Calculated properties

low-density a-InGaZnO4 (ρ = 4.75 g/cm³), In atom (neighbours O at 2.14, 2.17, 2.17, 2.22 and 2.52 Å; H at 1.83 Å; nearest metal Zn at 2.99 Å; 1.83 Å from the defect) at an O vacancy holding one H (charge -1; as H on metal; the missing O was bonded to 3 In; nearest metals In at 2.0 Å, In at 2.2 Å, In at 2.3 Å, Ga at 3.2 Å and Zn at 3.6 Å) | r2SCAN meta-GGA (remark: such values missed their lab check, which had only other elements; a learned potential made the glass; it may ionize in a larger cell; metals trap two of the electrons, and in HSE06 such forms are almost never as stable as charge +1) | C_Q(¹¹⁵In) 86 MHz | EFG tensor asymmetry 0.47